First-principles data

Formula & Symmetry & System & Theory & Remark & Result \\
\hline
beta-Si3N4 & - & manganese replacing silicon, net spin 2 μB at charge +1 and 3 μB at charge 0 & r²SCAN & - & mass-weighted atomic displacement between the relaxed +1 and 0 charge states 1.10 amu^½ Å; maximum atomic displacement between charge states +1 and 0 0.11 Å \\
monoclinic HfO2 & P21/c & Al on Hf's site next to interstitial H, net spin 1 μB at charge -1 and 0 μB at charge -2, in a metastable form at charge -2 & HISS & one charge is never the lowest (negative U); depends on the cell's size & mass-weighted atomic displacement between the relaxed -1 and -2 charge states 2.61 amu^½ Å; maximum atomic displacement between charge states -1 and -2 0.14 Å \\